Simulation summary

Crystal; Functional; Remark; Result
isolated Fe adatom on Cu(111) at an A step (square microfacet); transition-state theory on r2SCAN+rVV10; "this method missed its lab check on barriers; the prefactor is assumed, and may be tenfold off"; "exchange rate per path for step descent at 25 °C 1.4e+06 s⁻¹; exchange rate per path for step descent at 100 °C 2.4e+07 s⁻¹; exchange rate per path for step descent at 250 °C 6.3e+08 s⁻¹; exchange rate per path for step descent at 400 °C 3.9e+09 s⁻¹"
Ag/Rh(111) (single adatom, B step, triangular microfacet); transition-state theory on r2SCAN+rVV10 with PBEsol's prefactor; "this method missed its lab check on barriers; the slab's magnetism may be an artefact; the prefactor is assumed, and may be tenfold off"; "exchange rate per path for step descent at 25 °C 0.037 s⁻¹; exchange rate per path for step descent at 100 °C 19 s⁻¹; exchange rate per path for step descent at 250 °C 25000 s⁻¹; exchange rate per path for step descent at 400 °C 1.3e+06 s⁻¹"
single Nb adatom at a close-packed step of Ta(110); transition-state theory on r2SCAN+rVV10 with PBEsol's prefactor; "this method missed its lab check on barriers; the slab's magnetism may be an artefact; the prefactor is assumed, and may be tenfold off"; "exchange rate per path for step descent at 25 °C 520000 s⁻¹; exchange rate per path for step descent at 100 °C 1.1e+07 s⁻¹; exchange rate per path for step descent at 250 °C 3.5e+08 s⁻¹; exchange rate per path for step descent at 400 °C 2.4e+09 s⁻¹"
isolated Cu adatom on Ag(111) at an A step (square microfacet); transition-state theory on r2SCAN+rVV10; "this method missed its lab check on barriers; the prefactor is assumed, and may be tenfold off"; "exchange rate per path for step descent at 25 °C 1.5e+08 s⁻¹; exchange rate per path for step descent at 100 °C 1e+09 s⁻¹; exchange rate per path for step descent at 250 °C 9e+09 s⁻¹; exchange rate per path for step descent at 400 °C 3e+10 s⁻¹"
a single Al adatom at a B step (with a triangular microfacet), with Ta in every second site of its edge, of Al(111); transition-state theory on r2SCAN+rVV10; "this method missed its lab check on barriers; the added element's arrangement is assumed; the prefactor is assumed, and may be tenfold off"; "exchange rate per path for step descent at 25 °C 2.6e+10 s⁻¹; exchange rate per path for step descent at 100 °C 6.6e+10 s⁻¹"